Al6InSb3As4 in C2/m, 8 GPa by r2SCAN => distance from Al to its farthest first-shell neighbor 2.908 angstrom, change in cell volume -8.530 %
Al2In2NP3 in Amm2, under biaxial strain of -4.5% in the (001) plane by r2SCAN => distance from Al to its farthest first-shell neighbor 1.931 angstrom, out-of-plane strain ε_⊥ for the (001) orientation 5.009 %
Ru4NiPdAl4 in Amm2, -1.5% uniaxial strain along [001] by PBEsol => distance from Al to its farthest first-shell neighbor 2.565 angstrom, average lateral strain 0.607 %
ordered Ga0.75Al0.25N in Amm2, uniaxially strained by -1.5% along [001] by r2SCAN => distance from Al to its farthest first-shell neighbor 1.903 angstrom, average lateral strain 0.540 %
In2GaAlP3Sb in Cm, -2% biaxial strain in the (001) plane by HSE06 => distance from Al to its farthest first-shell neighbor 2.587 angstrom, out-of-plane strain ε_⊥ for the (001) orientation 1.940 %
AlBNP in Pmm2, uniaxially strained by -1.2% along [001] by r2SCAN => distance from Al to its farthest first-shell neighbor 1.907 angstrom, average lateral strain 0.317 %
ordered Sc0.5Al0.5N in Pmc2_1, uniaxial strain ∥ [010]: +1.5%, transverse dimensions constant by PBEsol (remark: doubtful) => distance from Al to its farthest first-shell neighbor 1.976 angstrom
ordered Sc0.25Ga0.25Al0.5N in Cmmm, under biaxial strain of +1% in the (100) plane by r2SCAN => distance from Al to its farthest first-shell neighbor 2.128 angstrom, out-of-plane strain ε_⊥ for the (100) orientation -0.419 %
AgAlTe2 in Pmn21, -1.6% biaxial strain in the (100) plane by r2SCAN => distance from Al to its farthest first-shell neighbor 2.739 angstrom, out-of-plane strain ε_⊥ for the (100) orientation 1.629 %
ordered AgZnAl0.5Ga0.5Te3 in P1 by HSE06 => distance from Al to its farthest first-shell neighbor 2.688 angstrom
AlRu2Sc2 in Immm by r2SCAN => distance from Al to its farthest first-shell neighbor 2.540 angstrom
aluminium phosphate (AlPO4) in P2_1, under biaxial strain of -2.4% in the (001) plane by HSE06 => distance from Al to its farthest first-shell neighbor 1.737 angstrom, out-of-plane strain ε_⊥ for the (001) orientation 0.784 %
Al2GaP3 in Imm2, uniaxially strained by +2% along [100] by r2SCAN => distance from Al to its farthest first-shell neighbor 2.381 angstrom, average lateral strain -0.480 %
copper aluminum ditelluride (CuAlTe2) in Pm, 1 GPa by r2SCAN+D3(BJ) => distance from Al to its farthest first-shell neighbor 2.758 angstrom, change in cell volume -3.873 %
ordered Sc0.25Ga0.5Al0.25N in Pmm2 by r2SCAN => distance from Al to its farthest first-shell neighbor 1.923 angstrom
ordered Ga0.75Al0.25As0.5Sb0.5 in Pmm2, under biaxial strain of +1.6% in the (100) plane by HSE06 => distance from Al to its farthest first-shell neighbor 2.659 angstrom, out-of-plane strain ε_⊥ for the (100) orientation -0.779 %